formula  symmetry  system  method  remark  distance from the Co atom to its nearest neighbour, O (charge -4) [Å]  displacement of the Co atom from the lattice site (charge -4) [Å]
hexagonal La$_2$O$_3$  P-3m1  substitutional cobalt impurity at the lanthanum site  r2SCAN meta-GGA  this charge state isn't settled  1.88  1.38